* HfSn2S3Se3, neutral S vacancy (next to 1 Hf and 2 Sn) in a sheet, 27-atom cell: TM computed max. energy gap near EF 0.779 eV, computed HOMO-LUMO gap 0.000 eV
* Pt7Ru5 (Cm), neutral V_Pt (site 4 of 7), platinum-rich, 36 atoms/cell: DFT (PBEsol) E_form 1.84 eV
* GdCu, (110) film, about 12 Å thick, with Ag for the outermost Cu: DFT (PBEsol) mean density of states in a window of roughly ±0.2 eV centred on EF 1.147 states/eV per atom, spin polarization near the Fermi level -11.83 %, largest single-site spin moment (m_max) 7.027 Bohr magnetons
* AgCuGe2La (I-4m2): DFT (PBEsol) volume 19.0 Å3/atom
* Fe3MnTe4 (P-43m): AM05 (remark: not the ground state) mean density of states in a window of roughly ±0.4 eV centred on EF 1.183 states/eV per atom, spin polarization near the Fermi level -36.21 %, largest single-site spin moment (m_max) 1.960 Bohr magnetons
* Al2CuNi(11-20) surface (R3m), thickness t = 6.8 Å: r2SCAN meta-GGA work function 4.25 eV
* Pd8Al (I4/mmm), (001) surface, 7.7 Å film: r2SCAN+D3(BJ)-ATM+SOC work function 4.93 eV
* SrMg2Rh (R3m), (11-20) surface, 11.5 Å film: HSE06 hybrid DFT work function 3.08 eV
* F6SrZn2 (C2/m), neutral V_Zn, 36-atom supercell, elemental reference states: BEEF-vdW (remark: doubtful: it includes the strain energy of another functional's geometry) E_form 7.46 eV
* Pt3S4Se4Sn (P3m1): r2SCAN+D3(BJ) unit-cell parameter a 3.660 Å, c-axis length 21.84 Å
* Sc2TeS (P63/mmc), (11-20) surface, 5.7 Å film: r2SCAN meta-GGA specific surface energy 0.89 J/m2
* Cu2TeBr6 (R-3), sheet, 2 layers: rVV10 cleavage energy Ecl 0.31 J/m2